DFT results

r²SCAN run on TlCo2Te2 (space group Cmmm), (010) surface finished: surface energy per unit area = 0.20 J m⁻²
r²SCAN run on Sc6O5N(0001) (space group No. 164) finished: surface energy per unit area = 1.10 J m⁻²
r²SCAN run on intermetallic YMg3Rh(011) (space group No. 11) finished: surface energy per unit area = 0.96 J m⁻²
r2SCAN+rVV10 run on intermetallic Ga2SnBi2(001) (space group No. 139) finished: surface energy per unit area = 0.40 J m⁻²